First-principles data

When the recoil ejection of H from the surface of Si(100)-(2×1), with one H on each dimer atom (kick 50° from the outward normal at a random open azimuth to the H atom, which has 1 H-Si bond to the surface and is outermost, 1.18 nm² cell at 0 K) is calculated with DFT (r2SCAN) (remark: Bader's method divides the host's own bonds unreliably), the average net atomic charge (Bader) per Si atom bonded to it before the recoil is applied is 0.60 e.